r2SCAN+rVV10//rev-vdW-DF2 gives the reaction SiH2N(CH3)2(a) → SiHN(CH3)2(a) + H(a) on δ-Ni2Si(100), Ni termination, b < a < c axis convention (remark: not checked against measurements) a reaction energy with each species adsorbed separately of 0.31 eV. rev-vdW-DF2 gives MoO(NH)* dissociation to MoON* and H* on the Mo/N termination of β-Mo2N(001) (remark: this method puts whole depositions too far uphill) a reaction energy with each species adsorbed separately of 0.56 eV. HSE06-D3(BJ)//r2SCAN+rVV10 gives the reaction Cl* + H* → HCl(g) (recombinative desorption; both atoms leave one Ge atom) with both atoms from the first of two neighbouring top atoms that aren't dimerised (GeH-Cl and GeH-H) on otherwise H-covered 2×1 Ge(001) under an in-plane strain of −3.0% (2.41 nm² cell) (remark: not checked against measurements) a net reaction energy to the desorbed, separated products of 1.44 eV, a ΔE_rxn (adsorbed products, before desorption) of 1.17 eV and a desorption energy of the gaseous product of 0.27 eV. optB88-vdW//rev-vdW-DF2 predicts that the reaction C2H5* → CH3* + CH2* on Ni/Si-terminated NiSi(111) (remark: not checked against measurements) has a reaction energy with each species adsorbed separately of -0.31 eV. r2SCAN+rVV10 gives the reaction Hacac → acac* + H* (by O-H scission; Hacac = acetylacetone (enol)) on OH-terminated disordered RuO2 layer on Ru(0001) at 3.8 OH/nm², modelling native ruthenium oxide (1.57 nm² cell) (remark: not checked against measurements; one patch of a glass that a learned potential made) an E(adsorbed products) − E(separated reactants) of -1.44 eV. optB88-vdW//rev-vdW-DF2 predicts that *SiCl2 → *SiCl + *Cl on CO*-precovered Rh(111), 7.9 CO* nm⁻² (1.01 nm² cell) (remark: not checked against measurements) has a reaction energy with each species adsorbed separately of -0.04 eV. rev-vdW-DF2 gives CH3N(CH2)CH2C(CH2)O* dissociation into CH2C(CH2)O* and CH3NCH2* on Cu(111) (remark: not checked against measurements) a reaction energy with each species adsorbed separately of 0.05 eV. ωB97M-V//r2SCAN+rVV10 gives the reaction [C2H5O]* + Mo(NtBu)2(NMe2)2 → NMe2* + [C2H5O]Mo(NtBu)2(NMe2) (Mo(NtBu)2(NMe2)2 = bis(tert-butylimido)bis(dimethylamido)molybdenum) at a full inhibitor layer of ethanol (bound by EtOH + OH* → C2H5O* + H2O; 5.4 per nm²) on amorphous Al2O3 with 7.2 OH per 100 Å² of surface (1.11 nm² cell) (remark: not checked against measurements; in the adsorbed product the ligand only bridges to the surface; one patch of a glass that a learned potential made; the slab has a lower form) an E(adsorbed products) − E(separated reactants) of 0.38 eV. r2SCAN+rVV10//rev-vdW-DF2 predicts that the reaction Ta(CH3NCH2)(N(CH3)2)4* → Ta(N(CH3)2)4* + CH3NCH2* on Al-terminated Al3Ta(110) (remark: this method puts whole depositions too far uphill) has a reaction energy with each species adsorbed separately of -0.99 eV. optB88-vdW//r2SCAN+rVV10 gives the reaction Hf(NMe2)4 → C8H23HfN4* + H* (by C-H scission; Hf(NMe2)4 = tetrakis(dimethylamido)hafnium) at a full inhibitor layer of aniline (bound by aniline → C6H6N* + ½ H2; 2.0 per nm²), less one molecule per cell, on bare Co(0001) (1.47 nm² cell) (remark: not checked against measurements; no path to this product was searched) an E(adsorbed products) − E(separated reactants) of -1.53 eV. r2SCAN+rVV10//rev-vdW-DF2 gives the reaction AlCpCl2* → AlCl2* + (Cp)* on Al/Sc-terminated Al3Sc(111) (remark: this method puts whole depositions too far uphill) a reaction energy with each species adsorbed separately of -0.68 eV. RPBE//rev-vdW-DF2 predicts that *CH3CH2C → *CH3CHC + *H over Ni(111) (remark: not checked against measurements) has a reaction energy with each species adsorbed separately of 0.32 eV. r2SCAN+rVV10 predicts that the reaction Bi (second layer) + Ge (top layer) → Bi (top layer) + Ge (second layer) (direct exchange between the top two layers; the two bonded atoms swap places directly, with no adatom or vacancy to help) on clean Si(001)-2×1 whose outermost atomic layer is Ge (2.36 nm² cell) (remark: not checked against measurements) has a reaction energy, E(products) − E(reactants) of -1.16 eV. optB88-vdW//rev-vdW-DF2 gives the reaction AlH(CH3)Cl* → Al(CH3)Cl* + H* on Al-terminated θ-CuAl2(001) (remark: this method puts whole depositions too far uphill) a reaction energy with each species adsorbed separately of 0.15 eV. r2SCAN+rVV10 gives the etch step *RuO + *O → RuO2(g) (the Ru is an adatom, and takes O from the terrace) on Ru(0001) with its terrace covered by 4.0 O per nm² (1.01 nm² cell) (remark: not checked against measurements) a surface reaction energy before product desorption of 0.15 eV. r2SCAN+rVV10//rev-vdW-DF2 gives loss of one O atom from adsorbed WO2I to the surface, forming WOI* and O*, on Si-terminated WSi2(112) in the tetragonal phase (remark: this method puts whole depositions too far uphill; the surface itself rearranges) a reaction energy with each species adsorbed separately of 0.00 eV.